molecular N2 interstitial defect in amorphous GaZnO (Ga/Zn = 1/5), adjacent to a void, where the charge 0 state is an N2 molecule with no metal bound to either N, Fermi energy at the conduction band edge, relative to gaseous N2 by DFT-r2SCAN (remark: a learned potential made the glass; not checked against measurements; without dispersion; one site in one model) => formation energy in charge state 0 0.95 eV
the aqueous oxidation of the Si-Si bond of Si(OH)3-SiH3 (a cluster model of silicon) by HO2⁻, no further explicit waters, etchant at 1 mol/L, multistep oxidation by PBE0-D3(BJ)/SMD//B3LYP-D4 (remark: this method missed its lab check; with so few waters the separated reactants lie too high, so the etchant seems too reactive) => overall free-energy barrier ΔG‡ (25 °C, largest climb from the reactants or any earlier minimum) 37.9 kJ mol⁻¹, log10(k_Eyring/s⁻¹) per bond at 25 °C with 1 mol/L etchant 6.2
first intermediate in the aqueous cleavage of the Si-Si bond of SiH2(OH)-Si(SiH3)3 (a cluster model of silicon) by OH⁻, 3 further explicit waters, etchant at 1 mol/L, associative path; at this point: adduct by ωB97M-V/SMD//B3LYP-D4 => Wiberg bond index of the Si–Si bond to the leaving group 0.65, IAO atomic charge at the Si centre 1.10 e, q_IAO(leaving Si) -0.31 e
(100)-(2×1) Si0.5Ge0.5 with one H on each dimer atom, etch step (*Si)2(*SiH)GeF + HF(g) → (*Si)2GeF2 + *SiH2 (HF breaking the Ge-Si dimer bond), initial bond lengths at one Ge site: Ge–F 1.76 Å, Ge–Si 2.40, 2.41, 2.45 Å, cell area 1.22 nm² by RPBE//r2SCAN+rVV10 (remark: not checked against measurements; one random arrangement of the alloy) => pre-reaction adsorption energy, negative for a bound state -0.17 eV, energy change from the separated reactants to the product -0.23 eV
Cu3Al in Pmmn, Al vacancy, with the a axis shorter than b by DFT-PBEsol (remark: the same calculation in r2SCAN missed its lab check on diffusion in compounds; its lowest form is Cu vacancy plus Cu on Al's site) => migration barrier along the a axis 1.17 eV, total activation enthalpy of diffusion along [100], ΔH_f + ΔH_m, at stoichiometry and 300 °C 2.57 eV, migration energy along a, referenced to the lowest-energy metastable state on the migration path 1.11 eV, energy of the saddle point for a-axis diffusion above the unreconstructed defect configuration 0.92 eV, b-axis migration barrier 1.17 eV, b-axis diffusion activation energy, E_f + E_m, stoichiometric crystal at 300 °C 2.57 eV
atomic O adsorbed on Ru(0001) precovered with 2.9 C2H5 per nm², 1.02 nm² cell by optB88-vdW//rev-vdW-DF2 (remark: the same calculation in rev-vdW-DF2 missed its lab check on clean surfaces; the search may have missed a lower arrangement of the layer) => energy of formation from H2O(g) and H2(g) -0.67 eV, weakening of adsorption relative to the clean surface (positive if weaker) 0.02 eV
amorphous InGaZnO4 of low density (5.24 g/cm³), O atom (bonded to 2 In, 1 Ga and 1 Zn; 2.78 Å from the defect) at an O vacancy holding one H (charge +1; as H on metal; the missing O was bonded to 1 In, 1 Ga and 1 Zn; nearest metals Zn at 1.8 Å, In at 2.0 Å, Ga at 2.8 Å, Zn at 3.0 Å and Zn at 3.3 Å) by DFT-r2SCAN (remark: such values missed their lab check; a learned potential made the glass; the structure isn't a minimum in HSE06) => ¹⁷O quadrupolar coupling constant C_Q 3.32 MHz, quadrupolar asymmetry 0.49
hydroxyl-covered (0001) face of alpha-Al2O3 bearing 15.3 bridged OH groups per square nanometre, C atom (in C12H27HfO3; bonded to 3 H and C; one of 9 alike) of the adsorbed product of the step O-H* + Hf(OtBu)4 → O-Hf(OtBu)3* + tBuOH, 0.73 nm⁻² coverage by PBEsol ΔSCF on r2SCAN+rVV10 geometries (remark: its lab check passed, but had no case like this; the product may have lower forms) => C 1s binding energy (referenced to the vacuum level of the adsorbate-free surface, calibrated to one measured line) 288.73 eV
bare Pt(111), reaction RuO4 → RuO3* + O*, 1.07 nm² cell by RPBE//r2SCAN+rVV10 (remark: r2SCAN+rVV10 missed its lab check on barriers; a structure isn't fully relaxed; its electronic state is in doubt) => activation barrier relative to the adsorbed state 0.89 eV, saddle-point energy relative to the isolated reactants 0.40 eV
clean (001) surface of monoclinic WO3, ordered monolayer of the amine C18H39N (R-NH2 → RNH2*, R = octadecyl), molecules packed at 1.84 per nm², 1 to a cell by r2SCAN+rVV10 on rev-vdW-DF2 geometries (remark: this kind of calculation missed its lab check; such changes were mostly too negative) => WF shift vs. uncoated substrate (flat-band vacuum-level step) -1.29 eV
amorphous Ta2O5 with 4.7 OH/nm², reaction O-H* + HfCl4 → O-HfCl3* + HCl at a full inhibitor layer of butanethiol (bound by BuSH + OH* → C4H9S* + H2O; 3.1 per nm²), simulation cell cross-section 1.27 nm² by optB88-vdW//r2SCAN+rVV10 (remark: not checked against measurements; an unconfirmed saddle; one patch of a glass that a learned potential made; the slab has a lower form) => saddle-point energy relative to the isolated reactants -0.68 eV, activation barrier relative to the adsorbed state 0.75 eV, TS energy on the inhibited surface relative to that on the uninhibited surface, each at its best site 0.66 eV
gaseous FeCpH(CO)2, name: dicarbonyl(cyclopentadienyl)hydridoiron by ωB97M-V without VV10//ωB97X-D3(BJ) (remark: not checked against measurements) => static isotropic electronic polarizability α_iso 15.8 Å³
diamond cubic Si, substitutional aluminum atom paired with iron at an interstitial site, charge q = +1, electron spin 2, symmetry ≈ Cs by DFT-HSE06 => total spin population on the Al atoms 0.08 electrons, total spin population on the Fe atoms 3.16 electrons, total spin population on the Si atoms 0.76 electrons
amorphous SiO2 with 4.1 OH/nm², methoxo(methyl)bis(methylcyclopentadienyl)hafnium adsorbed on a full inhibitor layer of acetic acid (bound by AcOH + OH* → C2H3O2* + H2O; 3.4 per nm²), simulation cell cross-section 1.45 nm² by HSE06-D3(BJ)//r2SCAN+rVV10 (remark: not checked against measurements; one patch of a glass that a learned potential made; the slab has a lower form) => non-dissociative adsorption energy (negative if bound) -0.91 eV
splitting of chemisorbed AlHBr2 into adsorbed AlHBr and a bromine adatom on Al-terminated Al3Ta(110) by harmonic transition-state theory on rev-vdW-DF2 (remark: this method missed its lab check on barriers) => log10 of the forward rate coefficient in s⁻¹ at 200 °C 5.7, log10 of the forward rate coefficient in s⁻¹ at 300 °C 6.9, log10 of the forward rate coefficient in s⁻¹ at 400 °C 7.7, lg(k_rev/s⁻¹) at 300 °C, site-normalised, unit coverages 11.2, log10 of the fraction of gas-phase collisions with the surface that lead to reaction at 300 °C 0.0
the intermediate in the aqueous cleavage of the Si-O bond of Si(CH3)(OH)2-OSi(OH)3 (a cluster model of a low-k organosilicate) by F⁻, 3 further explicit waters, etchant at 1 mol/L, associative path; at this point: adduct by B3LYP-D4/C-PCM => Si(central)–O(leaving) bond length 1.778 angstrom, internuclear separation R(Si–F) of the new bond 1.783 angstrom, new bond–leaving group bond angle 174 degrees
surface reaction SiIN(C(CH3)(NCH3))(CH3)(ads) → Me-amd(ads) + SiI(ads) on RhSi(011) (MnP structure, Si termination, b < a < c), Me-amd: N,N'-dimethylacetamidinate by r2SCAN+rVV10//rev-vdW-DF2 (remark: the same calculation in rev-vdW-DF2 missed its lab check) => barrier height from the adsorbed reactant to the transition state 0.76 eV
regular Ge-O bond near the interface of GeO2 on Ge(001), 1.4 Å into the amorphous GeO2 from interface 1, total charge 0, reaction: Ge-O + HF → Ge-F + H-O by HISS + transition-state theory with a kT/h prefactor (remark: one path at one site in one model; may include a change elsewhere in the stack; the reactants have a lower arrangement; not checked against measurements) => log10(k_f/s⁻¹) with zero-point energy correction at 125 °C 5.2, log10(k_f/s⁻¹) with zero-point energy correction at 400 °C 8.6
reaction CH3⁺(g) → CH2⁺(g) + H(g) by ωB97M-V//ωB97X-D3(BJ) (remark: not checked against measurements) => reaction energy for dissociation at 0 K 5.25 eV
gaseous W(vinyl)Cl5, name: pentachloro(vinyl)tungsten by binary-encounter-Bethe (BEB) theory on Hartree-Fock orbitals with an ωB97M-V threshold (remark: not checked against measurements; Hartree-Fock's electronic state may differ from DFT's) => maximum total electron-impact ionization cross section 23.3 Å², electron energy E_max at peak ionization cross section 73 eV
Al-doped InGaZnO4 (R3m, 11.1% of Ga sites substituted, 1.4×10²¹ cm⁻³), crystalline, separate Ga and Zn layers, periodic dopants (q = 0), undoped r2SCAN cell, w/o SOC by HSE06 on r2SCAN geometries (remark: not checked against measurements) => conduction band velocity normalized to the undoped band's at the level one electron per dopant would reach (corrected for the dopant array's band folding) 0.99, conduction-band unfolding weight at the nominal Fermi energy for one electron per impurity 99 %, Al character of the conduction band at the Fermi level corresponding to one electron per dopant 0.6 %, conduction-band character from the original atom on the dopant site before substitution, at the one-electron-per-dopant Fermi level 1.8 %
lanthanum-doped zinc blende Ga0.75Sc0.25N, 2.08 at.% on the cation sublattice, unstressed, disorder represented by a single Ga35Sc12LaN48 quasirandom cell by DFT-PBEsol (remark: not checked against measurements) => relative energy with respect to the wurtzite phase 54.3 meV per formula unit
[PtCl6]²⁻ dissolved in water, octahedral, S = 0 by B3LYP-D4/C-PCM with no outer waters => maximum harmonic frequency ω_max 315 cm⁻¹
AlN in the flat-layer P6_3/mmc-type hexagonal structure (planarity imposed), with Zn on 8.33% and Si on 8.33% of cation sites, epitaxial constraint: wurtzite-phase (0001), biaxial strain -2%, single quasirandom configuration, Al40Zn4Si4N48 by DFT (LDA) (remark: not checked against measurements) => a-axis lattice constant 3.022 angstrom, cell length c 4.570 angstrom